With PBEsol+D3(BJ), we obtain for Cd substituting for Al (site 1 of 3) in In2Ga3Al3N8 (space group R3m) (16.7% Cd) (remark: doubtful: the moment doesn't fit the electron count, so bands are partly filled on this k-mesh) a net spin moment of the cell of 0.526 μB and a largest spin moment on one atom of 0.257 μB. With r2SCAN+rVV10, we obtain for Al replacing Ni in monoclinic La2NiPtO6 (space group C2/m) (1 of 4 replaced) (remark: not the ground state) a net spin moment of the cell of 5 μB and a largest spin moment on one atom of 1.530 μB. With DFT-PBEsol, we obtain for a neutral Cs vacancy (next to 2 Br, 3 Cl and 1 H) in monoclinic Cs4HCl2Br (space group P2/m) (simulation box of 32 atoms) a net spin moment of the cell of 1 μB and a largest spin moment on one atom of 0.309 μB. Calculations on a neutral Ti antisite on the Zr site in tetragonal CrTi2ZrN4 (space group P4/mmm) (simulation box of 32 atoms) with DFT-r2SCAN (remark: doubtful) yield a net spin moment of the cell of 10.72 μB. With DFT-r2SCAN, we obtain for B replacing Ge in tetragonal germanium oxide (6.25% B substitution) a net spin moment of the cell of 1 μB and a largest spin moment on one atom of 0.228 μB. With TASK, we obtain for W replacing vanadium in orthorhombic MgV2O5 (space group Cmcm) (1 of 12 replaced) a net spin moment of the cell of 13 μB and a largest spin moment on one atom of 1.261 μB. With TASK, we obtain for a neutral H vacancy in monoclinic H2MnSeO5 (space group C2/c) (simulation box of 36 atoms) (remark: not the ground state) a net spin moment of the cell of 19 μB and a largest spin moment on one atom of 4.638 μB. Calculations on Ta replacing Cr in hexagonal chromium disilicide (1 of 9 replaced) with DFT-PBEsol (remark: doubtful) yield a net spin moment of the cell of 0.163 μB and a largest spin moment on one atom of 0.047 μB.